Simulation summary

r²SCAN gives IrSc2Mg (Fm-3m) a lattice constant a of 6.673 Å.